| crystal | case | method | remark | result |
|---|---|---|---|---|
| bare Mo(110) surface | MoO2Cl2 adsorbed on a full inhibitor layer of (diethylamino)trimethylsilane (bound by SiMe3(NEt2) → C4H10N* + SiC3H9*; 1.3 per nm²), 1.54 nm² cell, gas at 10 Pa | transition-state theory on optB88-vdW//r²SCAN+rVV10 | not checked against measurements; with estimated vibrations | log10 of the fractional coverage of physisorbed or chemisorbed intact molecules in equilibrium with the gas at 400 °C, not counting reactions -5.7 |
| methylated a-SiO2 representing SiOCH, with surface densities of 2.8 nm⁻² for Si-CH3 and 1.4 nm⁻² for OH | butanoic acid adsorbed, 1.45 nm² cell, gas at 10 Pa | transition-state theory on optB88-vdW//r²SCAN+rVV10 | not checked against measurements; one patch of a glass that a learned potential made; the slab may have a lower form | log10 of the fractional coverage of physisorbed or chemisorbed intact molecules in equilibrium with the gas at 250 °C, not counting reactions -3.7 |
| amorphous Si3N4 with 4.3 NH2 and 4.3 NH per nm² | RuO4 adsorbed on a full inhibitor layer of butylamine (bound by BuNH2 → C4H11N*; 1.7 per nm²), 1.16 nm² cell, gas at 10 Pa | transition-state theory on rev-vdW-DF2//r²SCAN+rVV10 | not checked against measurements; one patch of a glass that a learned potential made; the adsorbed precursor is ionized, so this holds only at about one per cell; the slab has a lower form; with estimated vibrations | log10 of the fractional coverage of physisorbed or chemisorbed intact molecules in equilibrium with the gas at 250 °C, not counting reactions -1.7 |
| amorphous Al2O3 with 7.2 OH/nm² | Mo(CO)6 adsorbed on a full inhibitor layer of 1,3-dimethylimidazol-2-ylidene (bound by IMe → IMe*; 0.9 per nm²), 1.11 nm² cell, gas at 10 Pa | transition-state theory on ωB97M-V//r²SCAN+rVV10 | not checked against measurements; one patch of a glass that a learned potential made; the slab has a lower form; with estimated vibrations | log10 of the fractional coverage of physisorbed or chemisorbed intact molecules in equilibrium with the gas at 250 °C, not counting reactions -4.7 |
| amorphous HfO2 with 6.7 OH/nm² | HfCl4 adsorbed on a full inhibitor layer of 3-hexyne (bound by hexyne + H* → C6H11*; 2.5 per nm²), less one molecule per cell,, 1.19 nm² cell, gas at 10 Pa | transition-state theory on optB88-vdW//r²SCAN+rVV10 | not checked against measurements; one patch of a glass that a learned potential made; with estimated vibrations | log10 of the fractional coverage of physisorbed or chemisorbed intact molecules in equilibrium with the gas at 250 °C, not counting reactions 0.0 |
| amorphous WO3 with 4.1 OH/nm² (model of the native oxide on W) | HfI4 adsorbed, 1.46 nm² cell, gas at 10 Pa | transition-state theory on optB88-vdW//r²SCAN+rVV10 | not checked against measurements; one patch of a glass that a learned potential made | log10 of the fractional coverage of physisorbed or chemisorbed intact molecules in equilibrium with the gas at 250 °C, not counting reactions -1.9 |
| bare TiN(100) | tricarbonyl(trimethylenemethane)ruthenium adsorbed on a full inhibitor layer of acetylacetone (enol) (bound by Hacac → C5H7O2* + ½ H2; 3.4 per nm²), 1.78 nm² cell, gas at 10 Pa | transition-state theory on r²SCAN+rVV10 | not checked against measurements; its electronic state is in doubt; with estimated vibrations | log10 of the fractional coverage of physisorbed or chemisorbed intact molecules in equilibrium with the gas at 250 °C, not counting reactions -10.0 |
| bare W(110) surface | HfI4 adsorbed on a full inhibitor layer of (dimethylamino)trimethylsilane (bound by SiMe3(NMe2) → SiC5H14N* + ½ H2; 2.0 per nm²), less one molecule per cell,, 1.48 nm² cell, gas at 10 Pa | transition-state theory on rev-vdW-DF2//r²SCAN+rVV10 | not checked against measurements; with estimated vibrations | log10 of the fractional coverage of physisorbed or chemisorbed intact molecules in equilibrium with the gas at 250 °C, not counting reactions 0.0 |
| bare Ru(0001) surface | tetrakis(ethylmethylamido)hafnium adsorbed on a full inhibitor layer of trimethoxy(propyl)silane (bound by Si(nPr)(OMe)3 → SiC6H15O3* + ½ H2; 1.9 per nm²), less one molecule per cell,, 1.57 nm² cell, gas at 10 Pa | transition-state theory on optB88-vdW//r²SCAN+rVV10 | not checked against measurements; the inhibitors move aside, over an unknown barrier; with estimated vibrations | log10 of the fractional coverage of physisorbed or chemisorbed intact molecules in equilibrium with the gas at 250 °C, not counting reactions -1.3 |
| bare Co(0001) | trimethylaluminium adsorbed, 0.84 nm² cell, gas at 10 Pa | transition-state theory on r²SCAN+rVV10 | a lower, reacted state exists; the adsorbed molecule has a nearly broken bond | log10 of the fractional coverage of physisorbed or chemisorbed intact molecules in equilibrium with the gas at 250 °C, not counting reactions 0.0 |
| bare Cu(111) surface | NH3 adsorbed on a full inhibitor layer of aniline (bound by aniline → C6H6N* + ½ H2; 5.4 per nm²), 1.48 nm² cell, gas at 10 Pa | transition-state theory on r²SCAN+rVV10 | this method missed its lab check on layers' densities and losses; the reference surface relaxed to a lower form | log10 of the fractional coverage of physisorbed or chemisorbed intact molecules in equilibrium with the gas at 250 °C, not counting reactions -11.1 |
| hydroxylated m-ZrO2(-111) with 4.5 × 10¹⁴ bridging OH/cm² | Mo(C6H6)2 adsorbed, 1.33 nm² cell, gas at 10 Pa | transition-state theory on optB88-vdW//r²SCAN+rVV10 | not checked against measurements; a structure isn't fully relaxed | log10 of the fractional coverage of physisorbed or chemisorbed intact molecules in equilibrium with the gas at 250 °C, not counting reactions -4.2 |
| Ge(100) (2×1) reconstructed surface with every dimer atom capped by one H | Ge2H6 adsorbed, 1.28 nm² cell, gas at 10 Pa | transition-state theory on r²SCAN+rVV10 | not checked against measurements | log10 of the fractional coverage of physisorbed or chemisorbed intact molecules in equilibrium with the gas at 250 °C, not counting reactions -8.9 |
| H–Si(110) (every top-layer Si singly H-terminated) | AsH3 adsorbed, 1.25 nm² cell, gas at 10 Pa | transition-state theory on optB88-vdW//r²SCAN+rVV10 | not checked against measurements | log10 of the fractional coverage of physisorbed or chemisorbed intact molecules in equilibrium with the gas at 250 °C, not counting reactions -8.5 |
| amorphous MoO3 with 4.1 OH per nm² (a model of molybdenum's native oxide) | H2 adsorbed, 1.46 nm² cell, gas at 10 Pa | transition-state theory on HSE06-D3(BJ)//r²SCAN+rVV10 | not checked against measurements; one patch of a glass that a learned potential made | log10 of the fractional coverage of physisorbed or chemisorbed intact molecules in equilibrium with the gas at 250 °C, not counting reactions -7.5 |
| Cu2O(100) with 5.6 bridging OH per nm² (a model of copper's native oxide), carrying the product of O-H* + Ru(PhEt)(Et-chd) → O-Ru(PhEt)(Et-chd·H)* | H2 adsorbed, 1.43 nm² cell, gas at 10 Pa | transition-state theory on optB88-vdW//r²SCAN+rVV10 | not checked against measurements | log10 of the fractional coverage of physisorbed or chemisorbed intact molecules in equilibrium with the gas at 250 °C, not counting reactions -6.8 |